Calculated properties

Task: estimate the DFT (r2SCAN) result for SbTeO (I4/mmm).
Answer: density 6.649 g/cm³, mean distance to the nearest neighbour 2.454 Å, lattice constant a 3.963 Å, lattice constant c 16.88 Å and mean distance from the Te site to its first shell of neighbours 2.742 Å

Q: What does MACE-MPA-0 (machine-learned potential) give for TlAlPAs (Pmm2)?
A: The volume is 25.4 Å³/atom.